compound; symmetry; case; theory; result; experiment
In₂Sn₁₇; No. 1; -; DFT-r2SCAN; "ρ 5.35 g/cm^3; E_compound − E_competing phases 66 meV per atom; cohesive energy Ec 3.10 eV atom⁻¹"; -
LiCuMgTe₂; No. 156; -; DFT-PBE; "ρ 5.06 g/cm^3; E_compound − E_competing phases 74 meV per atom; cohesive energy Ec 2.90 eV atom⁻¹"; -
Ti₂TaC₃; No. 71; -; DFT-r2SCAN; "ρ 8.26 g/cm^3; E_compound − E_competing phases -4 meV per atom; cohesive energy Ec 7.65 eV atom⁻¹; DOS at the Fermi level 0.25 per eV per atom"; -
Nb₂Pd; No. 69; -; r2SCAN+rVV10; "ρ 9.73 g/cm^3; E_compound − E_competing phases -16 meV per atom; cohesive energy Ec 6.24 eV atom⁻¹; DOS at the Fermi level 0.65 per eV per atom"; -
CaCu₂Al₂; No. 139; -; DFT-r2SCAN; "ρ 4.15 g/cm^3; E_compound − E_competing phases 45 meV per atom; cohesive energy Ec 3.70 eV atom⁻¹; DOS at the Fermi level 0.48 per eV per atom"; -
NH3OF4; P1; no spin; r2SCAN+rVV10; "ρ 1.96 g/cm^3; cohesive energy Ec 3.32 eV atom⁻¹"; -
KBP₂O₇; No. 2; -; r2SCAN+rVV10; "ρ 2.43 g/cm^3; E_compound − E_competing phases 25 meV per atom; cohesive energy Ec 5.59 eV atom⁻¹"; -
CaZnBr₄; No. 88; -; r2SCAN+rVV10; "ρ 4.28 g/cm^3; cohesive energy Ec 3.26 eV atom⁻¹"; -
TlHClF; No. 46; -; DFT-r2SCAN; "ρ 5.15 g/cm^3; E_compound − E_competing phases 17 meV per atom; cohesive energy Ec 3.04 eV atom⁻¹"; -
NaLiY₂F₈; No. 63; -; r2SCAN+rVV10; "ρ 3.99 g/cm^3; E_compound − E_competing phases 22 meV per atom; cohesive energy Ec 5.60 eV atom⁻¹"; -
1T-titanium diselenide; -; -; r2SCAN+rVV10; "ρ 5.17 g/cm^3; E_compound − E_competing phases -40 meV per atom; cohesive energy Ec 4.74 eV atom⁻¹; DOS at the Fermi level 0.18 per eV per atom"; density = 5.26 g/cm³ (hexagonal), cohesive energy = 4.49 eV per atom (heats of formation)
GaTeCl; No. 58; -; r2SCAN+rVV10; "ρ 4.49 g/cm^3; E_compound − E_competing phases -54 meV per atom; cohesive energy Ec 3.16 eV atom⁻¹"; GaTeCl (phase not stated): density = 4.17 g/cm³